Simulation summary

| Crystal | Symmetry | System | Functional | PBEsol decomposition energy ΔE_decomp (compound minus competing-phase mixture) [meV per atom] |
|---|---|---|---|---|
| In6SnO7(OH)7 | #1 | compare: mixture | PBEsol against the same mixture relaxed again | 13 |
| InAlO3 | #62 | compare: mixture | PBEsol against the same mixture relaxed again | 42 |
| Ti7Ge2N10 | #164 | compare: mixture | PBEsol against the same mixture relaxed again | 22 |
| Y6Bi5Te7 | #21 | compare: mixture | PBEsol against the same mixture | 8 |
| Be2TeSe | #122 | compare: mixture | PBEsol against the same mixture relaxed again | 23 |
| Mg2PtAg | #225 | compare: mixture | PBEsol against the same mixture relaxed again | -10 |
| KLiLu2O4 | #160 | compare: mixture | PBEsol against the same mixture relaxed again | 37 |
| BeGa2GeN4 | P-42m | compare: mixture | PBEsol against the same mixture relaxed again | 31 |
| NaLi2Sn | #225 | compare: mixture | PBEsol against the same mixture relaxed again | 33 |
| Hf2ZnGe2As2 | #115 | compare: mixture | PBEsol against the same mixture relaxed again | 11 |
| Si13C14P | R3 | compare: mixture | PBEsol against the same mixture relaxed again | 27 |
| ZnAlSbTe | #160 | compare: mixture | PBEsol against the same mixture relaxed again | 8 |
| Li2NiSi | #216 | compare: mixture | PBEsol against the same mixture relaxed again | 36 |
| Cr2SiO5 | #141 | compare: mixture | PBEsol against the same mixture relaxed again | 33 |